{"compound": "BiF3", "space_group": "P-3c1", "system": "(0001) slab, thickness t = 7.2 Å", "method": "r²SCAN", "E_vac − E_VBM [eV]": 8.66}
{"compound": "Hg2ZnO3", "space_group": "Cmc21", "system": "(100) slab, thickness t = 10.5 Å", "method": "EV93", "E_vac − E_VBM [eV]": 4.54}
{"compound": "GaAl3N3As", "space_group": "P3m1", "system": "(11-20) surface, 4.9 Å film", "method": "r²SCAN", "E_vac − E_VBM [eV]": 5.00}
{"compound": "MgScIr2Ga2", "space_group": "P-3m1", "system": "(11-20) surface, 8.7 Å film", "method": "optB88-vdW", "remark": "doubtful", "density of states within about 0.2 eV of the Fermi energy [states/eV per atom]": 0.452}
{"compound": "In8P7Sb", "space_group": "R3m", "system": "neutral Cu_i center, calculated in a cell of 48 atoms", "method": "HSE06", "calculated electronic gap between occupied and empty levels [eV]": 0.000}
{"compound": "Sc3IrO6", "space_group": "R-3", "system": "neutral V_Ir center (site 2 of 2), calculated in a cell of 40 atoms", "method": "LDA", "remark": "doubtful", "net spin magnetisation per cell [Bohr magnetons]": 0.000, "maximum local spin moment [Bohr magnetons]": 0.001}
{"compound": "Sr3HfV2O9", "space_group": "P-3m1", "method": "BLYP", "density of states within about 0.4 eV of the Fermi energy [states/eV per atom]": 0.245, "spin polarization P close to the Fermi level [%]": 66.33, "maximum local spin moment [Bohr magnetons]": 0.933}
{"compound": "Ti2HgCl4", "space_group": "P-1", "system": "Se substituting for Cl (site 2 of 2), 1 in 16", "method": "HSE06+D3(BJ)", "remark": "doubtful: the cells may be in different spin or electronic states, so their differences needn't come from the stated change", "calculated largest Eg near the Fermi energy [eV]": 0.870, "calculated electronic gap between occupied and empty levels [eV]": 0.870}
{"compound": "Ti3HfCN3", "space_group": "Amm2", "system": "neutral C interstitial, 32-atom cell, from the pure elements", "method": "PBEsol", "formation energy [eV]": 5.22}
{"compound": "TlCuF3", "space_group": "I4/mcm", "method": "SevenNet-l3i5 (machine-learned potential)", "C44 [GPa]": 18.92, "Hill-averaged Poisson ratio": 0.316, "aggregate compressional wave velocity VP [km s⁻¹]": 2.782, "isotropic aggregate VS [km s⁻¹]": 1.443, "θD from the mean sound velocity [K]": 194.9}
{"compound": "V2Ti2O7", "space_group": "C2/m", "method": "HSE06", "calculated band gap [eV]": 2.66}
{"compound": "Co2Al3Si", "space_group": "Fd-3m", "system": "Pd_Co center, sublattice concentration 1/8", "method": "HSE06", "substitutional energy [eV]": -0.10}
{"compound": "ScBiTe", "space_group": "P4/nmm", "method": "r²SCAN", "average volume per atom [A^3/atom]": 27.5}
{"compound": "AuNiBi2", "space_group": "P-3m1", "system": "(10-10) slab, thickness t = 3.8 Å", "method": "vdW-DF3-opt1", "remark": "doubtful: it includes the strain energy of another functional's geometry", "specific surface energy [J/m^2]": 0.59}
{"compound": "FrAgF5", "space_group": "C2/m", "method": "PBEsol", "average volume per atom [A^3/atom]": 18.6}
{"compound": "CrSi", "space_group": "P4/nmm", "system": "(101) slab, thickness t = 10.3 Å", "method": "SCAN+rVV10", "vacuum work function [eV]": 4.89, "measured": "CrSi (P213): work function = 3.47 eV (298 K)"}
{"compound": "4H-AgI", "space_group": "P63mc", "system": "sheet, 3 layers", "method": "LDA", "calculated band gap [eV]": 1.49, "measured": "bulk AgI (cubic): band gap = 2.8 eV"}
{"compound": "RuPt2NiAl4", "space_group": "I4/mmm", "method": "HSEsol", "density of states within about 0.4 eV of the Fermi energy [states/eV per atom]": 0.244}
{"compound": "Ba2SbSnP", "space_group": "P21/m", "method": "PET-OMat-S (machine-learned potential)", "remark": "doubtful: it relaxed to a cell whose proportions differ from the given one's by over 8%; without LO-TO splitting", "ω_max(Γ) [1/cm]": 298}
{"compound": "CsHS", "space_group": "I4/m", "method": "HSE06", "calculated band gap [eV]": 4.61}
{"compound": "Ni12Zn3Ge", "space_group": "Im-3m", "method": "MACE-MPA-0 (machine-learned potential)", "average volume per atom [A^3/atom]": 11.4}
{"compound": "TaNb11", "space_group": "Immm", "system": "(001) slab, thickness t = 9.8 Å", "method": "PBEsol", "density of states within about 0.2 eV of the Fermi energy [states/eV per atom]": 1.008}
{"compound": "PdCu4", "space_group": "P42/m", "method": "r²SCAN", "density of states within about 0.4 eV of the Fermi energy [states/eV per atom]": 0.298}
{"compound": "Ti2MoPd", "space_group": "P4/mmm", "system": "Hf_Mo center, sublattice concentration 1/8", "method": "r²SCAN", "density of states within about 0.4 eV of the Fermi energy [states/eV per atom]": 0.720}